First-principles data

ferroelectric Pca2_1 Hf0.5Zr0.5O2(111) film sandwiched between Ru(0001) electrodes under short-circuit conditions, 6 cation monolayers, chemically ordered, hcp Ru epitaxially strained to the film, sharp interfaces, monodomain, P referenced to Fm-3m fluorite, 1/2 ML O added at the top interface (1 ML = one per outermost cation), P pointing down by r2SCAN+rVV10 (remark: not checked against measurements) => mid-film out-of-plane polarization as a fraction of the bulk value 90 %
Si-terminated PtSi(011) slab (axes b < a < c) carrying adsorbed Si3H8 by rev-vdW-DF2 (remark: this method missed its lab check) => E_ads (negative if bound) -0.48 eV, formation energy with SiH4(g) and H2(g) as reference states -0.33 eV
coincidence interface of Al3Sc(111) with Ta-terminated WC-type TaN(0001), 1:4 heterointerface supercell, azimuthal angle 0°, misfit strain of -1.6% and -1.6% accommodated in TaN by r2SCAN (remark: not checked against measurements; an idealized interface) => work of cleaving inside the Al3Sc, leaving its interfacial layer attached 2.73 J m-2
monoclinic HfO2, Re_Hf, N↑ − N↓ equivalent to 3 μB at q = 0 and 2 μB at q = -1 by DD-r2SCAN (remark: such values missed their lab check) => vertical optical emission energy, conduction band to defect, charge 0 before capture 0.57 eV, vertical photoionisation energy for electron release from charge state -1 2.31 eV
TiCl4 adsorbed on bare W-terminated WC(0001), coverage 1.14 per nm², reacted: split into TiCl2 (on W) and 2 × Cl (on W), 2 Ti-Cl bonds opened by vdW-DF2 (remark: the same calculation in r2SCAN+rVV10 missed its lab check; other products may be lower) => adsorption energy of the reacted state relative to the gas-phase molecule (negative if exothermic) -2.18 eV
NH3 adsorbed on Rh(211), surface cell area 1.07 nm² by rev-vdW-DF2 => work function of the adsorbate-covered surface at 0.9 per nm² 4.29 eV, q_Bader per adsorbate (average, 0.9 nm⁻²) 0.18 e, work function of the adsorbate-covered surface at 3.7 per nm² 2.96 eV, q_Bader per adsorbate (average, 3.7 nm⁻²) 0.11 e, work function of the adsorbate-covered surface at 5.6 per nm² 2.14 eV, q_Bader per adsorbate (average, 5.6 nm⁻²) 0.05 e
5-atom Sb cluster adsorbed on Si(111) whose top Si atoms each carry one CH3, not reacted with the substrate by rev-vdW-DF2 (remark: the same calculation in r2SCAN+rVV10 missed its lab check) => energy of the heaped or upright form less the flat-lying form -0.67 eV
4H-SiC (P63mc), interstitial O next to interstitial O, 4H polytype, charge +1, spin 1/2, about Cs symmetry, nucleus: O with 1 C at 1.42 Å and 1 Si at 1.58 Å, part of the defect, 2.27 Å from the atom with the most spin by HSE06 (remark: this charge is never the stable one) => ¹⁷O A-tensor eigenvalue of smallest magnitude -50.2 MHz, oxygen-17 hyperfine interaction tensor eigenvalue with the middle absolute value -50.7 MHz, ¹⁷O HFC principal value Aii (greatest in magnitude) -65.6 MHz, core-polarization contribution to the ¹⁷O isotropic hyperfine coupling constant 3.04 MHz
gaseous BBrI, name: bromoiodoboron by ωB97M-V//ωB97X-D3(BJ) => adiabatic ionization energy 6.86 eV
SrNi2Sb2 (I4/mmm), r2SCAN structure by r2SCAN => vF (Fermi-surface average) 6.37 ×10⁵ m/s
H-segregated Ru(0001)/α-quartz SiO2(0001) coincidence interface, O-terminated, solute on an Ru site, 1.8 Å from the interface, 0.82 nm²/solute, 13:4 matched surface cells, rotated 13.9°, SiO2 strained by -0.9%/-0.9% by r2SCAN (remark: not checked against measurements; an idealized interface, with no sites tried inside the SiO2; the solute relaxes over 1 Å off that site) => segregation energy relative to an interstitial site in bulk Ru (negative = favorable segregation) -0.08 eV
gaseous In(O2CH)2, name: bis(formato)indium by binary-encounter-Bethe (BEB) theory on Hartree-Fock orbitals with an ωB97M-V threshold (remark: not checked against measurements) => peak electron-impact TICS 12.1 Å², electron energy at the ionization cross section maximum 98 eV
surface reaction SiCl4(a) → SiCl3(a) + Cl(a) on the Si termination of HfSi(210) (unit cell axes b < c < a) by RPBE//rev-vdW-DF2 (remark: not checked against measurements) => energy change of the surface reaction, each species adsorbed on its own -1.84 eV
wurtzite AlN with P on 4.17% of the anion sites, stress-free, Al48P2N46 cell by r2SCAN+rVV10 => (Z*11 + Z*22)/2 of Al, mean, with axis 3 along c 2.54 e, average Born effective charge of Al, ∥ c 2.72 e, (Z*11 + Z*22)/2 of N, mean, with axis 3 along c -2.58 e, average Born effective charge of N, ∥ c -2.73 e, (Z*11 + Z*22)/2 of P, mean, with axis 3 along c -1.61 e, average Born effective charge of P, ∥ c -2.41 e
(011) boundary between two Pca21 ZrO2 domains whose polarizations differ by 90° and meet head to tail, a twin that exchanges b and c, by the operation (a,c,-b) by r2SCAN+rVV10 (remark: not checked against measurements) => calculated bandgap energy (of a single domain, on the supercell's k-mesh) 4.40 eV, calculated bandgap energy (with the walls, on the supercell's k-mesh) 4.02 eV, VBM position relative to the single-domain VBM 0.06 eV, conduction-band edge shift relative to a single domain -0.32 eV, size of the potential step across the wall 0.36 eV
rutile TiO2 with 1 Zr for Ti in 8 formula units, (110) film clamped to the lattice of IrO2, space group P1 by HSE06 on r2SCAN+rVV10 geometries (remark: not checked against measurements; for one orientation of the dopants) => calculated bandgap energy 3.63 eV
vitreous Ta2O5, one H2O molecule, at the transition state in the bottleneck of one simulation cell, within a ring of 6 Ta and 6 O, centered 0.98 Å from the nearest atom of the unperturbed glass, shortest contact H···O 1.75 Å by r2SCAN+rVV10 (remark: a learned potential made the glass; bonds of the glass change; for the intact gas, which may also react with the glass; a lower path may be missing; the top is approximate, as no saddle converged) => net charge of the molecule from Bader analysis 0.04 e, maximum bond length in the molecule 0.985 angstrom, max. glass-atom displacement 1.47 angstrom, distortion energy of the glass matrix 1.62 eV
monolayer of MoS2, one impact of a neutral 35 eV Ar atom, incident along the normal, aimed at a point 0.1 Å from the middle of the widest gap between the top atoms, on a line that passes 1.73 Å from S at the top and 1.87 Å from S at the top, slab at 0 K, depths below the host's highest atom, negative above it by r2SCAN molecular dynamics (remark: one trajectory, not a mean) => Ek(slab) after 1 fs 0.00 eV, Ek(slab) after 6 fs 0.00 eV, Ek(slab) after 11 fs 0.01 eV, Ek(slab) after 16.2 fs 0.15 eV, Ek(slab) after 21.9 fs 1.26 eV, Ek(slab) after 28.8 fs 4.67 eV
Cu(cod) adsorbed on Cu(111), cod: 1,5-cyclooctadiene by RPBE//rev-vdW-DF2 (remark: the same calculation in rev-vdW-DF2 missed its lab check) => formation energy relative to Cu(s), CH4(g) and H2(g) 9.55 eV
the gas-phase dissociative ionization e⁻ + SnH2(OH) → SnH(OH) + H⁺ + 2 e⁻ by PBE0-D3(BJ)//ωB97X-D3(BJ) (remark: not checked against measurements) => 0 K thermochemical limit for the reaction 15.14 eV
Be-doped rock-salt MgO (1 Be replacing Mg in 16 formula units), (111) film clamped to the lattice of NbN, space group Cm, pseudocubic axes a ≤ b ≤ c, single domain at 0 K and fixed strain by PBEsol (remark: not checked against measurements; r2SCAN+rVV10 misses the rise in permittivity seen in real (Be,Mg)O films) => ΔD/(ε0 ΔE) normal to the film between E = ±1 MV/cm 12.5, induced polarization along the film normal at E = 1 MV/cm 1.02 μC cm⁻², stored energy density U (E = 1 MV/cm, out of plane) 0.51 J/cm³
cubic Sc2O3 (No. 206), B_O by DD-RSH-CAM (remark: an unsure finite-size correction; the host's gap may be too wide) => (+5/+4) charge transition level above the VBM 3.80 eV, (+5/+4) charge transition level below the CBM 3.48 eV
the aqueous cleavage of the Si-H bond of Si(BH3⁻)(SiH3)(OH)-H (a cluster model of silicon with boron) by OH⁻, 3 further explicit waters, etchant at 1 mol/L, associative path by DLPNO-CCSD(T)/CBS//B3LYP-D4 plus ωB97M-V/SMD solvation (remark: this method missed its lab check; continuum solvation is poor at so high a charge) => overall free-energy barrier ΔG‡ (25 °C, largest climb from the reactants or any earlier minimum) 85.5 kJ mol⁻¹, log10(k_Eyring/s⁻¹) per bond at 25 °C with 1 mol/L etchant -2.2
gaseous ZnCl(O2CH), name: chloro(formato)zinc by binary-encounter-Bethe (BEB) theory on Hartree-Fock orbitals with an ωB97M-V threshold (remark: not checked against measurements) => peak electron-impact TICS 9.75 Å², electron energy at the ionization cross section maximum 90 eV
clean Ru(0001) surface, C atom (in CO; bonded to O, and to 3 Ru of the surface) of reacted RuCpEt(CO)2 (split into C8H10ORu (on Ru) and CO (on Ru)), adsorbate coverage of 0.99 per nm² by r2SCAN+rVV10 (remark: other products may be lower) => interatomic distance between bonded C and O atoms 1.20 angstrom, distance from C to the nearest surface Ru atom 2.05 angstrom, d_max(C–Ru_surf) 2.15 angstrom, height along the surface normal, measured from the adsorbate-free slab's topmost heavy atom 1.4 angstrom
isolated neutral N–Kr atom pair, ΔE = E_pair − ΣE_atom, lowest electronic state identified by scalar-relativistic Hartree-Fock (remark: not checked against measurements) => energy relative to the separated atoms at R = 2.6 Å 0.478 eV, energy relative to the separated atoms at R = 2.8 Å 0.251 eV, energy relative to the separated atoms at R = 3 Å 0.130 eV, energy relative to the separated atoms at R = 3.25 Å 0.056 eV
β-Si3N4(0001) with 6.0 OH/nm² and 6.0 NH/nm², reaction O-H* + MoO2Br2 → O-MoO2Br* + HBr, 1.50 nm² supercell by ωB97M-V//r2SCAN+rVV10 (remark: not checked against measurements; the slab has a lower form) => ΔE_rxn (separated reactants → adsorbed products) -0.21 eV, net reaction energy with reactants and products at infinite separation -0.03 eV, energy of desorption of the volatile product 0.18 eV
alpha-quartz SiO2, Cu_i, charge +2, spin 1/2, about C1 symmetry, nucleus: O with 2 Si at 1.65 to 1.67 Å and 1 Cu at 2.23 Å, 2.23 Å from the atom with the most spin by HSE06 => ¹⁷O A-tensor eigenvalue of smallest magnitude -15.3 MHz, oxygen-17 hyperfine interaction tensor eigenvalue with the middle absolute value -15.3 MHz, ¹⁷O HFC principal value Aii (greatest in magnitude) -37.4 MHz, core-polarization contribution to the ¹⁷O isotropic hyperfine coupling constant 5.30 MHz
isolated neutral Sc–Zn atom pair, for the lowest-energy unrestricted determinant found by scalar-relativistic r2SCAN => net number of unpaired spins at a separation of 0.5 Å 1, net number of unpaired spins at a separation of 0.6 Å 3, net number of unpaired spins at a separation of 0.7 Å 3, net number of unpaired spins at a separation of 0.8 Å 3, net number of unpaired spins at a separation of 0.9 Å 3, net number of unpaired spins at a separation of 1 Å 3
clean W(110) surface, reaction Si2Cl6 → Si2Cl6* (between the inhibitors) at a full inhibitor layer of (dimethylamino)trimethylsilane (bound by SiMe3(NMe2) → SiC5H14N* + ½ H2; 2.0 per nm²), 1.48 nm² supercell by rev-vdW-DF2//r2SCAN+rVV10 (remark: not checked against measurements; other bonds change too; the inhibitors move aside, over an unknown barrier) => ΔE_rxn (separated reactants → adsorbed products) -1.65 eV
zinc-blende GeSi (No. 216), Rh_Ge by HSE06 => minimum Rh–Si interatomic distance in charge state 0 2.30 angstrom, rhodium displacement from the lattice site in the 0 charge state 0.11 angstrom, minimum Rh–Si interatomic distance in charge state -1 2.26 angstrom, rhodium displacement from the lattice site in the -1 charge state 0.30 angstrom
one Pt atom on free-standing monolayer 1T-PtS2 with two S vacancies, one in each face and as close as they can be, at the transition state for passing through by r2SCAN+rVV10 => deformation energy of the sheet 3.21 eV